DFT results

| Compound | Space group | Case | Theory | Surface energy [J/m2] |
|---|---|---|---|---|
| Hg$_{5}$O$_{4}$Cl$_{2}$ | #72 | (010) surface, terminated by half a layer of Hg over Cl | r2SCAN | 0.35 |
| SrSi$_{2}$ | #212 | (110) surface, terminated by half a layer of Sr over SrSi$_{2}$ | r2SCAN | 0.85 |
| UPr$_{2}$Se$_{5}$ | #62 | (110) surface, terminated by Se over Se, Se, Se and 2 Pr | r²SCAN+rVV10 | 0.79 |
| PtLa$_{2}$BaO$_{5}$ | #127 | (101) surface, terminated by La over 2 O | r2SCAN | 1.19 |
| Ta$_{2}$Ba$_{2}$O$_{7}$ | #63 | (010) surface, terminated by 2 O over Ba | r2SCAN | 0.38 |
| ordered Ta$_{0.5}$Nb$_{0.5}$Mn | #123 | (100) surface, terminated by half a layer of Mn over TaNb | r2SCAN | 3.62 |
| CoSc7Cl12 | R-3 | (11-20) surface, ending in Cl over Cl | r2SCAN | 0.19 |
| Sc$_{4}$SbTe$_{3}$ | #139 | (101) surface, terminated by half a layer of ScTe over ScTe and ScSb | r²SCAN+rVV10 | 0.79 |
| Sm$_{2}$OS$_{2}$ | #14 | (100) surface, terminated by S over Sm | r2SCAN | 0.90 |
| D022 Pt$_{3}$V | - | (101) surface, terminated by half a layer of V over Pt | r2SCAN | 2.36 |
| wurtzite-stannite Cu2ZnGeS4 | Pmn21 | (010) surface, ending in Cu2S2 over ZnGeS2 | r2SCAN | 0.28 |
| La$_{5}$N$_{4}$F | #71 | (011) surface, terminated by half a layer of F over La | r2SCAN | 0.67 |
| CuScOSe | P4/nmm | (102) surface, ending in CuO over Se | r2SCAN | 0.65 |
| rhombohedral ZrCoF$_{6}$ | #148 | (10$\bar{1}$4) surface, terminated by half a layer of F over half a layer of F and CoZrF$_{2}$ | r²SCAN+U | 0.65 |
| CsCl-type TlYb | - | (110) surface, terminated by TlYb over TlYb | r2SCAN | 0.76 |
| AgCa$_{5}$O$_{6}$ | #12 | (131) surface, terminated by AgCa5O6 over AgCa5O6 | r2SCAN | 0.76 |
| (NH4)3Ga2(PO4)3 | C2/c | (20-1) surface, ending in O over O, O and 3 H | r2SCAN | 0.33 |
| LiTa3O8 | C2/c | (010) surface, ending in 2 O over 2 O and 2 Ta | r2SCAN | 1.21 |
| BaGe$_{2}$F$_{6}$ | #15 | (11$\bar{1}$) surface, terminated by F over Ge (out of GeF), F (out of GeF), F and Ge | r2SCAN | 0.29 |
| CaCN$_{2}$ | #62 | (100) surface, terminated by N over C | r2SCAN | 0.53 |
| Ti2Pt2AlSb | I-42d | (101) surface, ending in half a plane of Pt over TiSb | r2SCAN | 1.86 |
| Rh$_{3}$W | #194 | (10$\bar{1}$1) surface, terminated by WRh over 2 Rh | r2SCAN | 3.06 |
| Zn$_{2}$Ba$_{3}$As$_{4}$ | #12 | (010) surface, terminated by Zn2Ba3As4 over Zn2Ba3As4 | r²SCAN+rVV10 | 0.85 |
| Cr3Si-type PtMo$_{3}$ | - | (110) surface, terminated by half a layer of Pt over Mo | r2SCAN | 3.09 |
| Sr$_{3}$Te$_{2}$Se | #164 | (10$\bar{1}$1) surface, terminated by half a layer of Se over Sr | r²SCAN+rVV10 | 0.69 |
| Ga$_{6}$PdLa | #123 | (001) surface, terminated by half a layer of La over Ga | r2SCAN | 1.16 |
| NdNiGa2 intermetallic | Cmmm | (131) facet, outermost layer Ni, subsurface Ga | r2SCAN | 1.27 |
| La$_{6}$P$_{5}$ | #12 | (131) surface, terminated by La$_{6}$P$_{5}$ over La$_{6}$P$_{5}$ | r²SCAN+rVV10 | 0.82 |
| Ti$_{5}$Si$_{2}$P$_{2}$ | #64 | (100) surface, terminated by P over 2 Ti | r2SCAN | 1.34 |
| Ti$_{2}$La$_{3}$O$_{7}$ | #139 | (102) surface, terminated by TiO$_{2}$ over La | r2SCAN | 0.95 |
| Chevrel-type Mo$_{6}$CdS$_{8}$ | - | (11$\bar{2}$0) surface, terminated by S over S | r2SCAN | 0.53 |
| perovskite CdCsF$_{3}$ | - | (110) surface, terminated by half a layer of F over CsCdF | r2SCAN | 0.56 |